Computed values

crystal & symmetry & functional & remark & result \\
\hline
RbAu3Se2 & P-3m1 & MS2 & - & calculated smallest direct gap 2.050 eV \\
Li$_2$GeSe$_3$ & Cc, No. 9 & DFT (r2SCAN) & doubtful & electron effective mass 1.14 electron masses \\
PtNiGe$_2$Si$_2$ & R$\bar{3}$m, No. 166 & hybrid DFT (HSE06) & - & formation energy -0.30 eV per atom \\
Mg$_2$HgSn & Fm$\bar{3}$m, No. 225 & BLYP & without LO-TO splitting & highest zone-center phonon 128 cm⁻¹ \\